DFT results

Calculations on orthorhombic SrCaPt2Mg (space group Imm2) with r²SCAN yield a density of electronic states g(E) within roughly 0.2 eV on either side of the Fermi level of 0.402 states/eV per atom.
With HSE06, we obtain for W3TiC4 (space group P-6m2) a density of electronic states g(E) within roughly 0.2 eV on either side of the Fermi level of 0.243 states/eV per atom, a near-EF spin polarization of 35.50 % and a highest spin moment of any atom of 0.355 Bohr magnetons.
Calculations on tetragonal ScIrPtSn (space group I-4m2) with LDA yield a density of electronic states g(E) within roughly 0.2 eV on either side of the Fermi level of 0.259 states/eV per atom and an avg. Fermi velocity vF of 3.155 10⁵ m/s.
With HSE12s, we obtain for hcp Ag (space group P63/mmc) (+2.25% shear strain between [0001] and [11-20]) a density of electronic states g(E) within roughly 0.2 eV on either side of the Fermi level of 0.252 states/eV per atom, an avg. Fermi velocity vF of 14.63 10⁵ m/s, a strain energy per atom of 0.157 meV/atom and a σ_shear of 0.345 GPa.